r²SCAN predicts that Sc3AgAl in Cmcm has an electrons outside the atoms per formula unit of 0.28. r²SCAN predicts that Hf2Au3 in P4/nmm has an electrons outside the atoms per formula unit of 0.04.